DFT results

crystal	symmetry	case	functional	net unpaired spin on all oxygen atoms combined [electrons]	net unpaired spin on all silicon atoms combined [electrons]	net unpaired spin on all vanadium atoms combined [electrons]
α-quartz SiO2	P3221	vanadium (V, which isn't a vacancy) on Si's site, charge 0, spin 1/2, about C2 symmetry	PBEsol on HSE06 geometries	0.10	0.02	0.88